First-principles data

With r²SCAN, we obtain for the sodium bismuth oxide NaBiO2 in #15 an E_form of -1.5 eV per atom. With r²SCAN, we obtain for Mo2BC (molybdenum boron carbide) in #63 an E_form of -0.3 eV per atom. With r²SCAN+U, we obtain for the copper nickel oxide CuNiO2 in #12 an E_form of -1.0 eV per atom. With r²SCAN+rVV10, we obtain for the sodium magnesium phosphide NaMgP7 in #198 an E_form of -0.3 eV per atom. With r²SCAN, we obtain for Lu2Sc2SiBiTe2 in #65 an E_form of -1.1 eV per atom. With PBEsol, we obtain for La6Al14Sn18Ge2Sb19 in #164 an E_form of -0.3 eV per atom. With r²SCAN+rVV10, we obtain for MgSb2I2 in #166 an E_form of -0.7 eV per atom. Calculations on the tin bismuth antimonide SnBiSb in #129 with r²SCAN+rVV10 yield an E_form of 0.0 eV per atom. Calculations on intermetallic Zn2GaAl3 in #164 with r²SCAN yield an E_form of 0.0 eV per atom. Calculations on LiAuSb in P63/mmc with PBEsol yield an E_form of -0.4 eV per atom. With r²SCAN+rVV10, we obtain for Ge3Ir2Te3 in #148 an E_form of -0.4 eV per atom. With HSE06, we obtain for CaInGaO4 in Pnma an E_form of -2.1 eV per atom. Calculations on the sodium zinc tin antimonide NaZnSnSb in #19 with r²SCANh yield an E_form of -0.3 eV per atom. Calculations on the barium oxide Ba13O12 in #71 with optB86b-vdW yield an E_form of -2.6 eV per atom. Calculations on the potassium yttrium tin sulfide KYSnS4 in #2 with HSEsol yield an E_form of -1.4 eV per atom. Calculations on Rb2Si2O5 (rubidium disilicate) in #15 with PBEsol yield an E_form of -2.6 eV per atom. Measurements on Rb2Si2O5 (phase not stated) find a formation enthalpy of -2.8307 eV/atom (298 K). With HSE06, we obtain for ZrTiRu3RhAlSi in #160 an E_form of -1.1 eV per atom. With r²SCAN, we obtain for the radium tin fluoride RaSnF6 in #148 an E_form of -3.4 eV per atom. With r²SCAN+rVV10, we obtain for Cu2Te (dicopper telluride) in #225 an E_form of 0.1 eV per atom. In experiments on Cu2Te (hexagonal, P6/mmm), the formation enthalpy is -41.8 kJ/mol (298 K). Calculations on intermetallic ScVCrSn in #216 with r²SCAN yield an E_form of -0.3 eV per atom. Calculations on Be5CN2 in #119 with HSE06 yield an E_form of -0.7 eV per atom. With r²SCAN, we obtain for the thorium molybdenum germanide ThMo2Ge2 in #74 an E_form of -0.3 eV per atom. Calculations on the calcium rhodium oxide CaRh2O4 in #227 with r²SCAN yield an E_form of -1.6 eV per atom. With r²SCAN, we obtain for intermetallic OsCuAl3 in #156 an E_form of -0.4 eV per atom.